DFT results

Crystal; Space group; System; Theory; Remark; CBM effective mass [m₀]; lab value
In2GaAlO6; R3; +3% uniaxial strain along [0001], other dimensions held; PBE; -; 0.20; -
ScInO3; R3c; -1.5% biaxial strain in the (10-10) plane; TPSS; -; 0.39; -
MgTiS3; P4mm, No. 99; -; r2SCAN+D3(BJ); doubtful; 0.55; -
Ge2ZrHfO6; Pmm2, No. 25; -; PBE; -; 0.54; -
InGaSSe; R3m, No. 160; +3% uniaxial strain along [11-20]; LDA; -; 0.09; -
wurtzite CdS; P63mc, No. 186; -; LDA; -; 0.11; electron mass 0.21 m_e (hexagonal)
SnSiO4; Pc; +3% uniaxial strain along [010]; PBE+D3(BJ)+SOC; -; 0.59; -
GeSi2N4; R3m, No. 160; -; PBEsol; -; 0.37; -
LaSc2LuO6; R32, No. 155; -; PBE; -; 0.69; -
AlBN2; Pmm2, No. 25; -; LDA; -; 0.51; -
GaAlO3; R3c, No. 161; -3% biaxial strain in the (0001) plane; PBE; -; 0.34; -
Ga3AlO6; Cm, No. 8; -1% biaxial strain in the (001) plane; PBEsol; -; 0.28; -
La4CuAlO8; C2/m, No. 12; +2.4% biaxial strain in the (010) plane; PBEsol; doubtful; 1.59; -
Sc5InN6; C2/m, No. 12; -; PBE; -; 0.42; -
Ba2BiTaSe6; Fm-3m, No. 225; -; PBE; doubtful; 0.16; -
YNbO4; P-4m2, No. 115; at 8 GPa; PBE; doubtful; 0.62; -
InAlS3; Cm, No. 8; -3% uniaxial strain along [010]; PBE+D3(BJ); -; 0.40; -
GeHf5N8; R-3m; -; PBE; -; 0.26; -
Mn2PI; Cm, No. 8; -2% uniaxial strain along [100]; PBE; doubtful; 0.64; -
BaPbTiO4; I4mm, No. 107; -; r²SCAN; doubtful; 0.74; -
TiSiO4; Cmmm; +0.5% biaxial strain in the (010) plane; LDA; -; 0.78; -
Pb2ZrTiO6; R3m, No. 160; -0.5% biaxial strain in the (0001) plane; mBJ; -; 1.75; -
In3AlGa2P3As3; P31c, No. 159; -; r²SCAN; -; 0.10; -
β-SnS; -; +1.2% uniaxial strain along [001]; rev-vdW-DF2; -; 0.20; unstrained SnS (orthorhombic, Pnma): electron mass 0.45 m_e (density-of-states)